CF3COOH adsorbed on Si(100)-(2×1), with one Cl on each dimer atom, coverage 0.85 per nm², intact by r2SCAN+rVV10 (remark: at best metastable, as a reacted form is lower in r2SCAN+rVV10) -> deformation energy of the surface 0.00 eV, deformation energy of the adsorbate 0.01 eV, interaction energy of the deformed adsorbate and surface -0.31 eV, nonlocal dispersion term of the adsorption energy -0.17 eV
BuNH2 adsorbed on hydroxylated α-Al2O3(0001), with 15.3 bridging OH per nm², coverage 0.73 per nm², intact by r2SCAN+rVV10 -> deformation energy of the surface 0.05 eV, deformation energy of the adsorbate 0.05 eV, interaction energy of the deformed adsorbate and surface -0.87 eV, nonlocal dispersion term of the adsorption energy -0.34 eV
NiCp2 adsorbed on hydroxylated anatase TiO2(001), with 4.7 terminal OH per nm², coverage 0.78 per nm², intact by r2SCAN+rVV10 (remark: the gap nearly closes, so it's sensitive to the cell and method; the real surface's reconstruction is left out) -> deformation energy of the surface 0.04 eV, deformation energy of the adsorbate 0.01 eV, interaction energy of the deformed adsorbate and surface -0.77 eV, nonlocal dispersion term of the adsorption energy -0.41 eV
F2 adsorbed on α-quartz SiO2(0001) with 9.7 geminal silanols per nm², coverage 0.70 per nm², intact by r2SCAN+rVV10 (remark: at best metastable, as a reacted form is lower in r2SCAN+rVV10) -> deformation energy of the surface 0.01 eV, deformation energy of the adsorbate 0.00 eV, interaction energy of the deformed adsorbate and surface -0.20 eV, nonlocal dispersion term of the adsorption energy -0.10 eV, zero-point energy change on adsorption 0.02 eV, highest harmonic wavenumber of the adsorbate 967 cm-1
H2S adsorbed on hydroxylated m-HfO2(001), 7.6 bridging OH nm⁻², coverage 0.95 × 10¹⁴ cm⁻², molecular state by r2SCAN+rVV10 -> deformation energy of the surface 0.27 eV, deformation energy of the adsorbate 0.01 eV, interaction energy of the deformed adsorbate and surface -0.95 eV, nonlocal dispersion term of the adsorption energy -0.22 eV, zero-point energy change on adsorption 0.09 eV, highest harmonic wavenumber of the adsorbate 2582 cm-1
adsorbed H2O on Ge(110):H with every surface Ge site bearing one H, coverage 0.74 × 10¹⁴ cm⁻², molecular state by r2SCAN+rVV10 -> deformation energy of the surface 0.01 eV, deformation energy of the adsorbate 0.00 eV, interaction energy of the deformed adsorbate and surface -0.16 eV, nonlocal dispersion term of the adsorption energy -0.06 eV, zero-point energy change on adsorption 0.03 eV, highest harmonic wavenumber of the adsorbate 3888 cm-1
Ta(NMe2)5 adsorbed on Ru(0001), with a full layer of H in fcc hollows, coverage 0.99 per nm², intact by r2SCAN+rVV10 (remark: at best metastable, as a reacted form is lower in r2SCAN+rVV10) -> deformation energy of the surface 0.01 eV, deformation energy of the adsorbate 0.02 eV, interaction energy of the deformed adsorbate and surface -1.00 eV, nonlocal dispersion term of the adsorption energy -0.86 eV
Co(CO)3(NO) on θ = 0.25 ML O (fcc hollows, 2×2) on Ir(111), coverage 0.98 × 10¹⁴ cm⁻², molecular state by r2SCAN+rVV10 (remark: partly dissociated, with a bond stretched by over 18%; at best metastable, as a reacted form is lower in r2SCAN+rVV10) -> deformation energy of the surface 0.37 eV, deformation energy of the adsorbate 2.46 eV, interaction energy of the deformed adsorbate and surface -5.04 eV, nonlocal dispersion term of the adsorption energy -0.83 eV